Simulation summary

- Ga1 Rh1 Y1 (Pnma, #62), after r2SCAN structural relaxation, unit cell with b < a < c: PBEsol + Boltzmann transport with a constant mean free path (remark: the same calculation in r2SCAN missed its lab check; so anisotropic that a polycrystal's value can lie far from the mean) 295 K ordinary Hall coeff. (low field, B along a, − for electrons, + for holes) 4.84 ×10⁻¹⁰ m³/C, low-field Hall coefficient R$_0$ for H ∥ b at T = 295 K -9.29 ×10⁻¹⁰ m³/C, 295 K low-field ordinary Hall coefficient (B along c, electrons negative, holes positive) 3.74 ×10⁻¹⁰ m³/C, 295 K ordinary Hall coeff. (low field, avg. over directions, − for electrons, + for holes) -0.239 ×10⁻¹⁰ m³/C
- reaction Ir(hfac)* → Ir* + hfac* on Ir(111), hfac: hexafluoroacetylacetonate: rev-vdW-DF2 (remark: the barrier may be too low, as DFT didn't follow the whole path; DFT didn't follow the whole path) Ir–O distance in the transition state, breaking bond 2.25 angstrom, absolute value of the transition-state imaginary frequency, frozen slab 44 1/cm, net Bader charge of the adsorbate at the transition state -0.56 e, zero-point vibrational energy correction to the forward reaction barrier -0.05 eV
- Ru(CO)$_2$(ads) on Ru(10-11): rev-vdW-DF2 (remark: this method missed its lab check) formation energy ΔE$_f$ with respect to solid ruthenium and gaseous CH$_4$, H$_2$O and H$_2$ 2.07 eV
- La-doped AlN in the planar-constrained layered hexagonal phase (16.7% cation substitution, dopants sequentially filling neighboring (0001) planes), variable-cell relaxation to zero stress, Al$_{40}$La$_8$N$_{48}$ supercell: r2SCAN+rVV10 (remark: not checked against measurements) E − E$_{wz}$ 388.8 meV per formula unit
- the gas-phase reaction Zn(SiH3)2 → Zn(SiH3) + SiH3: a collision-limit estimate on ωB97M-V//PBE0-D3(BJ) (remark: not checked against measurements) upper-bound log10 k(p→∞) at 200 °C, with k in s⁻¹ -12.5, upper-bound log10 k(p→∞) at 300 °C, with k in s⁻¹ -7.1, upper-bound log10 k(p→∞) at 400 °C, with k in s⁻¹ -3.3
- a-HfO$_2$ (6.7 OH/nm²), C atom (bonded to 3 H and C) of intact adsorbed BuOH, areal coverage of 0.84 per square nanometer: PBEsol ΔSCF on r2SCAN+rVV10 geometries (remark: its lab check passed, but had no case like this; one small patch, and a learned potential made the glass) binding energy E$_b$ of the carbon 1s level with respect to the vacuum level of the surface without adsorbates (calibrated to one measured line) 289.46 eV
- α-quartz SiO2 (P3221), P on Si's site next to S on O's site, charge +1, atom: O with 1 P at 1.53 Å and 1 Si at 1.69 Å, 1.5 Å from the defect: HSE06 ΔSCF on r2SCAN geometries (remark: such values missed their lab check) O 1s core-level shift relative to the perfect crystal 2.29 eV
- elementary step CH$_3$N(CH$_3$)CHC(CH$_3$)O* → CH$_3$N(CH)CH$_3$* + CH$_3$CO* on Ni-terminated δ-phase Ni$_2$Si(100) (b < a < c setting): optB88-vdW//rev-vdW-DF2 (remark: not checked against measurements) reaction energy at infinite separation of the adsorbed species 0.61 eV
- SiF adlayer on Si-terminated CoSi$_2$(111), supercell area of 1.12 nm²: rev-vdW-DF2 Φ at 11.7 adsorbates per nm² 6.40 eV, mean Bader charge per adsorbate at 11.7 per nm² 0.06 e
- the gas-phase dissociative ionization e⁻ + SiF2(NHMe) → SiF(NHMe) + F⁺ + 2 e⁻: CCSD(T)//ωB97X-D3(BJ) (remark: not checked against measurements) thermochemical threshold E$_{th}$(0 K) 21.80 eV
- gas-phase dissociation RhMeF2 → RhMeF + F: ωB97M-V//ωB97X-D3(BJ) (remark: not checked against measurements) bond dissociation energy (BDE) at 0 K 3.95 eV
- a-In–Ga–Zn–O with cation ratio In:Ga:Zn = 1:1:2, O atom (bonded to 2 In and 2 Zn at 2.04 to 2.17 Å), defect-free, melt-quenched sample 1: LAK on r2SCAN geometries (remark: such values missed their lab check; a learned potential made the glass) ¹⁷O quadrupole coupling constant (C_Q) -3.77 MHz